Simulation summary

regular Si-N bond near the nitridated SiO2/4H-SiC interface on either polar face of 4H-SiC, 1.2 Å into the 4H-SiC from interface 2, the C face, (000-1), of 4H-SiC against nitrided SiO2, total charge 0, reaction: among the atoms of Si-N + H2O, a step that breaks O-H and forms N-H and Si-O | RPBE (remark: one path at one site in one model; a more direct path may be much lower; not checked against measurements) | energy of the transition state with respect to the neutral site plus free H2O 2.13 eV